ordered Rb$_{2}$K$_{4}$Sb$_{0.5}$As$_{0.5}$Bi (Imm2, No. 44) by hybrid DFT (HSE06) => E$_{f}$ -0.4 eV/atom
Fe2CoGe (F-43m), Bi substituting for Co, 1 in 8 by DFT-PBEsol => lattice parameter a 5.736 Å, mean dopant-site bond length (CN = 8) 2.665 Å, ΔV$_{atom}$/V$_{atom}$ 5.637 %
Ni$_{6}$AuZn$_{5}$ (P2/m, No. 10), (001) facet, t$_{film}$ = 12.5 Å by vdW-DF-cx (remark: doubtful: it includes the strain energy of another functional's geometry) => surface formation energy 2.2 J/m2
Sc$_{2}$Te$_{3}$ (P2$_{1}$/m, No. 11), (010) facet, t$_{film}$ = 4.1 Å by WC => E$_{vac}$ − E$_{CBM}$ 4.3 eV
Ca$_{5}$Pd$_{4}$Au (P4/mmm, No. 123), (101) facet, t$_{film}$ = 13.7 Å by DFT (r2SCAN) => electron work function 3.3 eV
Mn2TiS4 (C2/m), (110) surface, 9.4 Å film by HSE03 => calculated band-gap energy 0.0 eV
MgAg$_{2}$Cu, slab cut parallel to the (110) plane, with a thickness of about 11 Å by BEEF-vdW => electron work function 4.4 eV
CsLiHgSe2 (I-4m2) by HSE12s => electron band mass 0.19 m_e
Ta$_{8}$Au (I4/mmm, No. 139) by EAM (force field) => B$_{0}$ 177 GPa
GeHfO$_{3}$ (R3m, No. 160), (11$\bar{2}$0) facet, t$_{film}$ = 5.8 Å by DFT-PBEsol => E$_{vac}$ − E$_{CBM}$ 2.7 eV
Ta$_{2}$Mo$_{5}$ (R$\bar{3}$m, No. 166), neutral $\mathrm{Vac_{Mo}}$ (next to 2 Mo and 6 Ta), 28-site supercell by DFT-PBEsol => D(E) averaged from about 0.4 eV below to about 0.4 eV above E$_{F}$ 0.621 states/eV per atom
Mn2CoAl2B2 (Cmmm), (100) surface, 4.3 Å film by DFT-PBEsol => surface formation energy 3.4 J/m2
VNi$_{7}$ (P$\bar{6}$m2, No. 187), neutral $\mathrm{Va_{Ni}}$ (site 2 of 3), Ni-rich case, periodic cell with 24 atoms by optB86b-vdW (remark: doubtful: it includes the strain energy of another functional's geometry) => energy of formation 1.5 eV
Ga4Al4Te3Se5 (P3m1), neutral Se vacancy (site 3 of 5), 48-atom cell by HSE12 => calculated largest spacing between adjacent energy levels near the Fermi level 0.992 eV, calculated E$_{gap}$ (HOMO-LUMO) 0.992 eV
Co3Pd2Ni3 (R3m) by DFT-PBEsol => average volume per atom 12 A^3/atom
NbF$_{4}$ (I4/mmm, No. 139), atomically thin sheet, 1-layer-thick film by DFT (LDA) => calculated band-gap energy 0.0 eV